Calculated properties

aqueous Hf–N bond scission via acid hydrolysis with H3O⁺ in a Hf(OH)3-NHHf(OH)3 cluster representing the oxidized surface of hafnium nitride (1 M etchant, +3 explicit H2O, hydrolytic cleavage) was studied in r2SCAN-D4/SMD//B3LYP-D4 (remark: this method missed its lab check; includes the metal's uptake of water; the metal may hold too few waters; forms with a further bridge, which can be much lower, were left out), where its Gibbs free energy of the reactant complex relative to the separated reactants at 25 °C equals -184.3 kJ mol⁻¹.
Within LC-ωPBE-D3(BJ)/SMD//B3LYP-D4, the aqueous oxidation of the Ge-H bond of GeH2(GeH3)-H (a cluster model of germanium) by H2O2 with HF (3 further explicit waters, etchant at 1 mol/L, its parts already together, one-step oxidation) (remark: this method missed its lab check) is found to have a Gibbs free energy of the reactant complex relative to the separated reactants at 25 °C of 19.5 kJ mol⁻¹, a G_TS − G_reactants (separated reactants) for forming Ge-O and H-O, breaking Ge-H and O-O and transferring H, at 25 °C of 170.9 kJ mol⁻¹ and a relative Gibbs energy of the post-reaction complex (25 °C, separated reactants as zero) of -345.5 kJ mol⁻¹.
Within ωB97M-V/C-PCM//B3LYP-D4, the aqueous cleavage of the Si-O bond of SiF-O at a corner of the prism Si6O9, on the edge between its two triangles, whose other corners bear H (a cluster model of SiO2) by F⁻ (associative attack at 1 molar etchant, with 3 more water molecules included explicitly) (remark: this method missed its lab check) is found to have a Gibbs free energy of the reactant complex relative to the separated reactants at 25 °C of 33.1 kJ mol⁻¹, a Gibbs energy of activation Δ‡G for TS1 measured from the isolated reactants (formation of the Si-F bond, 25 °C) of 43.0 kJ mol⁻¹, a ΔG(INT1, adduct) at 25 °C relative to separated reactants of -2.4 kJ mol⁻¹, a free energy of the second transition state (formation of the Si–O bond) relative to the isolated reactants at 25 °C of 8.0 kJ mol⁻¹, a G(INT2, adduct) − G(separated reactants) at 25 °C of 2.2 kJ mol⁻¹ and a G(TS3) − G(separated reactants) at 25 °C for Si–O bond breaking with 3 H transfers of 49.9 kJ mol⁻¹.
Within ωB97M-V/C-PCM//B3LYP-D4, the aqueous cleavage of the Si-O bond of Si(OH)2-O in the ring Si(OH)2O(SiH2O)2 (a cluster model of strained SiO2) by HF with H3PO4 (3 further explicit waters, etchant at 1 mol/L, its parts already together, associative path) (remark: this method missed its lab check) is found to have a Gibbs free energy of the reactant complex relative to the separated reactants at 25 °C of 35.6 kJ mol⁻¹, a Gibbs energy of activation Δ‡G for TS1 measured from the isolated reactants (formation of the Si-F bond, 25 °C) of 60.6 kJ mol⁻¹, a free energy ΔG of the reaction intermediate referenced to infinitely separated reactants (adduct, 25 °C) of 40.8 kJ mol⁻¹, a G_rel of transition state 2 (H transfer and Si–O bond rupture, 25 °C, zero at the isolated reactants) of 48.6 kJ mol⁻¹ and a relative Gibbs energy of the post-reaction complex (25 °C, separated reactants as zero) of -6.9 kJ mol⁻¹.
the aqueous cleavage of the Si-C bond of SiF3-C6H5 (a cluster model of a low-k film, as made or after a plasma) by acid hydrolysis with H3O⁺ (3 further explicit waters, etchant at 1 mol/L, associative path) was studied in ωB97M-V/SMD//B3LYP-D4 (remark: this method missed its lab check; probably too high, as the hydronium must stay beside the bond), where its Gibbs free energy of the reactant complex relative to the separated reactants at 25 °C equals 34.2 kJ mol⁻¹, its Gibbs energy of activation Δ‡G for TS1 measured from the isolated reactants (formation of the Si-O bond, 25 °C) equals 59.4 kJ mol⁻¹, its free energy ΔG of the reaction intermediate referenced to infinitely separated reactants (adduct, 25 °C) equals 54.8 kJ mol⁻¹, its G(TS2) − ΣG(isolated reactants) for Si–C breaking with 2 H transfers at 25 °C equals 147.9 kJ mol⁻¹ and its relative Gibbs energy of the post-reaction complex (25 °C, separated reactants as zero) equals -44.5 kJ mol⁻¹.
Within LC-ωPBE-D3(BJ)/SMD//B3LYP-D4, Si-Ge bond oxidation in an aqueous medium with HO2⁻ as the oxidant (SiGe represented by a SiH2(GeH3)-GeH3 cluster) (2 additional explicit water molecules, 1 M etchant, stepwise oxidation) (remark: this method missed its lab check) is found to have a Gibbs free energy of the reactant complex relative to the separated reactants at 25 °C of 31.7 kJ mol⁻¹, a Gibbs energy of activation Δ‡G for TS1 measured from the isolated reactants (formation of the Si-O bond, 25 °C) of 39.0 kJ mol⁻¹, a free energy ΔG of the reaction intermediate referenced to infinitely separated reactants (adduct, 25 °C) of 35.1 kJ mol⁻¹, a G_rel of TS2 (Ge–O formation, Si–Ge and O–O scission, H-transfer, 25 °C, zero at isolated reactants) of 79.0 kJ mol⁻¹ and a relative Gibbs energy of the post-reaction complex (25 °C, separated reactants as zero) of -395.9 kJ mol⁻¹.
Within ωB97M-V/SMD//B3LYP-D4, the wet-etch step in which aqueous HF2⁻ breaks the Ge-O bond of the SiGe cluster model GeH(SiH3)2-OH (associative attack at 1 molar etchant, with 3 more water molecules included explicitly) (remark: this method missed its lab check) is found to have a Gibbs free energy of the reactant complex relative to the separated reactants at 25 °C of 20.7 kJ mol⁻¹, a ΔG(INT1, adduct) at 25 °C relative to separated reactants of 31.7 kJ mol⁻¹, a Gibbs free energy change from the isolated reactants to the second transition state (involving 2 H transfers) at 25 °C of 43.8 kJ mol⁻¹, a G(INT2, adduct) − G(separated reactants) at 25 °C of 18.4 kJ mol⁻¹ and a relative Gibbs energy of the post-reaction complex (25 °C, separated reactants as zero) of 3.2 kJ mol⁻¹.
Within PBE0-D3(BJ)/SMD//B3LYP-D4, the aqueous cleavage of the Si-Si bond of Si(NH2)3-SiH3 (a cluster model of silicon-rich nitride) by water (associative mechanism, in pure water, 3 extra water molecules treated explicitly) (remark: this method missed its lab check) is found to have a Gibbs free energy of the reactant complex relative to the separated reactants at 25 °C of 3.9 kJ mol⁻¹, a first transition-state free energy with respect to infinitely separated reactants (silicon–oxygen bond formation and hydrogen transfer, 25 °C) of 70.2 kJ mol⁻¹, a ΔG(INT1, adduct) at 25 °C relative to separated reactants of -9.9 kJ mol⁻¹, a ΔG‡ of TS2 (Si–Si scission, 25 °C) measured from the separated reactants of 40.2 kJ mol⁻¹, a ΔG(separated reactants → Int2) at 25 °C, with the bond cleaved and a new substituent on the central atom of 16.3 kJ mol⁻¹ and a Gibbs free energy of TS3 (H transfer) relative to the separated reactants at 25 °C of 23.0 kJ mol⁻¹.
Within ωB97M-V/C-PCM//B3LYP-D4, the combined attack of H3PO4(aq) and H3O⁺(aq) that cleaves the Si–N bond in silicon nitride modeled as the cluster Si(NH2)2(OH)-N(SiH3)2 (with 3 extra water molecules treated explicitly, 1 mol L⁻¹ preassembled etchant, via an associative pathway) (remark: this method missed its lab check) is found to have a Gibbs free energy of the reactant complex relative to the separated reactants at 25 °C of -7.1 kJ mol⁻¹, a ΔG(INT1, adduct) at 25 °C relative to separated reactants of -27.7 kJ mol⁻¹, a TS2 free energy referenced to the free reactants (H-transfer step, T = 25 °C) of -20.8 kJ mol⁻¹, a G(INT2, adduct) − G(separated reactants) at 25 °C of -64.9 kJ mol⁻¹, a ΔG(TS3) vs. separated reactants (Si–O formation, H transfer, 25 °C) of -22.1 kJ mol⁻¹ and a ΔG(separated reactants → adduct IM3) at 25 °C of -59.8 kJ mol⁻¹.
the aqueous cleavage of the Si-H bond of SiH(NH2)2-H (a cluster model of hydrogen-rich nitride or polysilazane) by F⁻ (associative attack at 1 molar etchant, with 3 more water molecules included explicitly) was studied in ωB97M-V/C-PCM//B3LYP-D4 (remark: this method missed its lab check), where its Gibbs free energy of the reactant complex relative to the separated reactants at 25 °C equals 39.7 kJ mol⁻¹, its G_rel of the 1st TS (Si–O formation with 2-fold H transfer, 25 °C, separated reactants as reference) equals 82.9 kJ mol⁻¹, its ΔG(INT1, adduct) at 25 °C relative to separated reactants equals 10.1 kJ mol⁻¹, its free energy of the second transition state (formation of the Si–F bond) relative to the isolated reactants at 25 °C equals 64.3 kJ mol⁻¹, its G(INT2, adduct) − G(separated reactants) at 25 °C equals 33.9 kJ mol⁻¹ and its TS3 free energy vs. free reactants (Si-H bond rupture, 25 °C) equals 79.4 kJ mol⁻¹.
Within LC-ωPBE-D3(BJ)/SMD//B3LYP-D4, the aqueous cleavage of the Si-O bond of SiH2(SiH3)-OH (a cluster model of silicon) by acid hydrolysis with H3O⁺ (associative attack at 1 molar etchant, with 3 more water molecules included explicitly) (remark: this method missed its lab check; probably too high, as the hydronium must stay beside the bond) is found to have a Gibbs free energy of the reactant complex relative to the separated reactants at 25 °C of 29.6 kJ mol⁻¹, a free energy ΔG of the reaction intermediate referenced to infinitely separated reactants (adduct, 25 °C) of 50.6 kJ mol⁻¹ and a relative Gibbs energy of the post-reaction complex (25 °C, separated reactants as zero) of 32.6 kJ mol⁻¹.
Within PBE0-D3(BJ)/SMD//B3LYP-D4, the aqueous cleavage of the Ga-P bond of Ga(OH)2(H2O)-PH2 (a cluster model of GaP) by H3PO4 (2 further explicit waters, etchant at 1 mol/L, a path on which the metal first binds the new group) (remark: this method missed its lab check; includes the metal's uptake of water; the metal may hold too few waters) is found to have a Gibbs free energy of the reactant complex relative to the separated reactants at 25 °C of -35.5 kJ mol⁻¹, a Gibbs energy of activation Δ‡G for TS1 measured from the isolated reactants (formation of the Ga-O bond, 25 °C) of 2.3 kJ mol⁻¹, a G_rel of the 1st intermediate (intact bond, new metal-bound group other than H2O, T = 25 °C, referenced to separated reactants) of -52.5 kJ mol⁻¹, a Gibbs free energy change from the isolated reactants to the second transition state (involving 2 H transfers) at 25 °C of 1.2 kJ mol⁻¹, a free energy of intermediate 2, with the bond unbroken and a new non-aqua ligand on the metal centre, relative to the isolated reactants at 25 °C of -21.2 kJ mol⁻¹ and a relative Gibbs energy of the post-reaction complex (25 °C, separated reactants as zero) of -29.2 kJ mol⁻¹.
Within r2SCAN-D4/SMD//B3LYP-D4, Si–H bond cleavage in the silicon cluster model Si(SiH3)2F-H by NH2O⁻ in aqueous solution (associative attack at 1 molar etchant, with 3 more water molecules included explicitly) (remark: this method missed its lab check) is found to have a Gibbs free energy of the reactant complex relative to the separated reactants at 25 °C of 21.2 kJ mol⁻¹, a ΔG(INT1, adduct) at 25 °C relative to separated reactants of -21.5 kJ mol⁻¹, a free energy of the second transition state (formation of the Si–O bond) relative to the isolated reactants at 25 °C of 15.8 kJ mol⁻¹, a G(INT2, adduct) − G(separated reactants) at 25 °C of -2.1 kJ mol⁻¹, a Gibbs free energy of TS3 relative to the free reactants at 25 °C (Si–H breaks and H transfer) of 17.3 kJ mol⁻¹ and a relative Gibbs energy of the post-reaction complex (25 °C, separated reactants as zero) of -108.4 kJ mol⁻¹.
Within ωB97M-V/SMD//B3LYP-D4, the aqueous cleavage of the Ge-O bond of GeF3-OSi(OH)3 (a cluster model of a silicate of Ge) by H2O2 (keeping its O-O bond) (3 further explicit waters, etchant at 1 mol/L, associative path) (remark: this method missed its lab check) is found to have a Gibbs free energy of the reactant complex relative to the separated reactants at 25 °C of 18.5 kJ mol⁻¹, a ΔG(INT1, adduct) at 25 °C relative to separated reactants of -22.6 kJ mol⁻¹, a free energy of the second transition state (formation of the Ge–O bond) relative to the isolated reactants at 25 °C of -10.1 kJ mol⁻¹, a G(INT2, adduct) − G(separated reactants) at 25 °C of -33.5 kJ mol⁻¹, a free energy of the third transition state (2 hydrogen transfers) relative to the isolated reactants at 25 °C of -10.9 kJ mol⁻¹ and a ΔG(separated reactants → adduct IM3) at 25 °C of -22.3 kJ mol⁻¹.
the aqueous cleavage of the Si-Si bond of SiH(OSiH3)2-SiH3 (a cluster model of silicon's native oxide) by HF with H3O⁺ (with 3 extra water molecules treated explicitly, 1 mol L⁻¹ preassembled etchant, via an associative pathway) was studied in r2SCAN-D4/SMD//B3LYP-D4 (remark: this method missed its lab check), where its Gibbs free energy of the reactant complex relative to the separated reactants at 25 °C equals 37.0 kJ mol⁻¹, its G_rel of the 1st TS (Si–F formation with 2-fold H transfer, 25 °C, separated reactants as reference) equals 66.1 kJ mol⁻¹, its free energy ΔG of the reaction intermediate referenced to infinitely separated reactants (adduct, 25 °C) equals 61.8 kJ mol⁻¹, its ΔG(TS2) vs. separated reactants (Si-Si breaks, H transfer, 25 °C) equals 125.6 kJ mol⁻¹ and its relative Gibbs energy of the post-reaction complex (25 °C, separated reactants as zero) equals -97.0 kJ mol⁻¹.
Within ωB97M-V/SMD//B3LYP-D4, Si-H bond oxidation by H2O2 together with HF in water, with the Si(OSiH3)(SiH3)2-H cluster representing silicon's native oxide (3 extra explicit H2O, preassociated etchant at 1 mol/L, multistep oxidation) (remark: this method missed its lab check) is found to have a Gibbs free energy of the reactant complex relative to the separated reactants at 25 °C of 27.8 kJ mol⁻¹, a G_rel of the 1st TS (Si–O formation with 3-fold H transfer, 25 °C, separated reactants as reference) of 78.7 kJ mol⁻¹, a free energy ΔG of the reaction intermediate referenced to infinitely separated reactants (adduct, 25 °C) of 76.9 kJ mol⁻¹, a free energy of the second transition state (H–O bond forming, Si–H and O–O bonds breaking, hydrogen transfer) with respect to the isolated reactants at 25 °C of 115.1 kJ mol⁻¹ and a relative Gibbs energy of the post-reaction complex (25 °C, separated reactants as zero) of -417.9 kJ mol⁻¹.
the aqueous-phase attack of the HF2⁻ ion that cleaves the Si–N bond of Si(OH)3-NH2 (a cluster representing silicon nitride) (no added explicit water, 1 mol L⁻¹ etchant, associative reaction path) was studied in ωB97M-V/SMD//B3LYP-D4 (remark: this method missed its lab check; with so few waters the separated reactants lie too high, so the etchant seems too reactive), where its Gibbs free energy of the reactant complex relative to the separated reactants at 25 °C equals -3.1 kJ mol⁻¹, its Gibbs energy of activation Δ‡G for TS1 measured from the isolated reactants (formation of the Si-F bond, 25 °C) equals 34.6 kJ mol⁻¹, its ΔG(INT1, adduct) at 25 °C relative to separated reactants equals 11.6 kJ mol⁻¹, its TS2 free energy referenced to the free reactants (H-transfer step, T = 25 °C) equals 45.2 kJ mol⁻¹, its G(INT2, adduct) − G(separated reactants) at 25 °C equals -17.5 kJ mol⁻¹ and its TS3 free energy vs. free reactants (Si-N bond rupture, 25 °C) equals -6.6 kJ mol⁻¹.
Within ωB97M-V/SMD//B3LYP-D4, H3PO4-mediated Al–Sb bond scission in the AlSb model cluster AlCl2(H2O)-SbH2 in water (pathway with the entering group first bound to the metal, at 1 M etchant with 3 more explicit waters) (remark: this method missed its lab check; includes the metal's uptake of water; the metal may hold too few waters) is found to have a Gibbs free energy of the reactant complex relative to the separated reactants at 25 °C of 6.5 kJ mol⁻¹, a first transition-state free energy with respect to infinitely separated reactants (aluminum–oxygen bond formation and hydrogen transfer, 25 °C) of 24.8 kJ mol⁻¹, a Gibbs free energy change from the separated reactants to the bond-intact intermediate bearing a new non-water ligand on the metal center at 25 °C of -24.8 kJ mol⁻¹, a G(TS2) − ΣG(isolated reactants) for Al–Sb bond breaking with 2 H transfers at 25 °C of 8.4 kJ mol⁻¹ and a relative Gibbs energy of the post-reaction complex (25 °C, separated reactants as zero) of -117.0 kJ mol⁻¹.
Within LC-ωPBE-D3(BJ)/SMD//B3LYP-D4, the oxidative attack of H2O2 on the Si–Si bond of Si(SiH3)(OH)2–SiH3 (a cluster representing silicon) in water (no additional explicit waters, 1 M etchant, concerted oxidation) (remark: this method missed its lab check) is found to have a Gibbs free energy of the reactant complex relative to the separated reactants at 25 °C of 23.8 kJ mol⁻¹, a G_TS − G_reactants (separated reactants) for making 2 Si-O bonds, breaking Si-Si and O-O and transferring H, at 25 °C of 162.7 kJ mol⁻¹ and a relative Gibbs energy of the post-reaction complex (25 °C, separated reactants as zero) of -526.6 kJ mol⁻¹.
F⁻-mediated splitting of SiF3-OSiH3 (SiO2 model cluster) at its Si–O bond under aqueous conditions (1 extra explicit H2O, etchant concentration 1 mol/L, stepwise via adduct) was studied in DLPNO-CCSD(T)/CBS//B3LYP-D4 plus ωB97M-V/SMD solvation (remark: this method missed its lab check; with so few waters the separated reactants lie too high, so the etchant seems too reactive), where its Gibbs free energy of the reactant complex relative to the separated reactants at 25 °C equals 27.3 kJ mol⁻¹, its ΔG(INT1, adduct) at 25 °C relative to separated reactants equals -46.8 kJ mol⁻¹, its G(TS2) − G(separated reactants) for the Si–F bond-forming and H-transfer step at 25 °C equals 26.7 kJ mol⁻¹, its G(INT2, adduct) − G(separated reactants) at 25 °C equals -54.0 kJ mol⁻¹, its Gibbs free energy of TS3 (H transfer) relative to the separated reactants at 25 °C equals 10.4 kJ mol⁻¹ and its ΔG(separated reactants → adduct IM3) at 25 °C equals -29.9 kJ mol⁻¹.
NH3-assisted H2O2 oxidation of the Si–H bond in Si(SiH3)2F-H in water (Si cluster model) (3 extra explicit H2O, preassociated etchant at 1 mol/L, multistep oxidation) was studied in PBE0-D3(BJ)/SMD//B3LYP-D4 (remark: this method missed its lab check), where its Gibbs free energy of the reactant complex relative to the separated reactants at 25 °C equals 26.7 kJ mol⁻¹, its free energy ΔG of the reaction intermediate referenced to infinitely separated reactants (adduct, 25 °C) equals 5.8 kJ mol⁻¹, its Gibbs energy at 25 °C of the 2nd TS (forming bond H–O, breaking bonds Si–H and O–O) minus that of the separated reactants equals 51.2 kJ mol⁻¹ and its relative Gibbs energy of the post-reaction complex (25 °C, separated reactants as zero) equals -422.3 kJ mol⁻¹.
the reaction of Si(OH)3-OH with H3PO4 in water that breaks the Si-O bond (associative attack at 1 molar etchant, with 6 more water molecules included explicitly) was studied in ωB97M-V/C-PCM//B3LYP-D4 (remark: this method missed its lab check), where its Gibbs free energy of the reactant complex relative to the separated reactants at 25 °C equals 29.9 kJ mol⁻¹, its Gibbs energy of activation Δ‡G for TS1 measured from the isolated reactants (formation of the Si-O bond, 25 °C) equals 69.9 kJ mol⁻¹, its ΔG(INT1, adduct) at 25 °C relative to separated reactants equals 64.2 kJ mol⁻¹, its TS2 free energy referenced to the free reactants (H-transfer step, T = 25 °C) equals 67.8 kJ mol⁻¹, its G(INT2, adduct) − G(separated reactants) at 25 °C equals 59.2 kJ mol⁻¹ and its TS3 free energy vs. free reactants (Si-O bond rupture, 25 °C) equals 71.3 kJ mol⁻¹.
the aqueous cleavage of the Si-N bond of Si(NH2)3-NH2 (a cluster model of silicon nitride) by OH⁻ (4 further explicit waters, etchant at 1 mol/L, associative path) was studied in DLPNO-CCSD(T)/CBS//B3LYP-D4 plus ωB97M-V/SMD solvation (remark: this method missed its lab check), where its Gibbs free energy of the reactant complex relative to the separated reactants at 25 °C equals 28.0 kJ mol⁻¹, its Gibbs energy of activation Δ‡G for TS1 measured from the isolated reactants (formation of the Si-O bond, 25 °C) equals 65.3 kJ mol⁻¹, its ΔG(INT1, adduct) at 25 °C relative to separated reactants equals 38.1 kJ mol⁻¹, its G(INT2, adduct) − G(separated reactants) at 25 °C equals 13.4 kJ mol⁻¹, its TS3 free energy vs. free reactants (Si-N bond rupture, 25 °C) equals 19.2 kJ mol⁻¹ and its relative Gibbs energy of the post-reaction complex (25 °C, separated reactants as zero) equals -47.4 kJ mol⁻¹.
Within PBE0-D3(BJ)/SMD//B3LYP-D4, F⁻-mediated splitting of TiF3-OTi(OH)3 (TiO2 model cluster) at its Ti–O bond under aqueous conditions (pathway with the entering group first bound to the metal, at 1 M etchant with 3 more explicit waters) (remark: this method missed its lab check; includes the metal's uptake of water; the metal may hold too few waters; forms with a further bridge, which can be much lower, were left out) is found to have a Gibbs free energy of the reactant complex relative to the separated reactants at 25 °C of -24.4 kJ mol⁻¹, a first transition-state free energy with respect to infinitely separated reactants (titanium–fluorine bond formation and hydrogen transfer, 25 °C) of -2.3 kJ mol⁻¹ and a G_rel of the 1st intermediate (intact bond, new metal-bound group other than H2O, T = 25 °C, referenced to separated reactants) of -47.7 kJ mol⁻¹.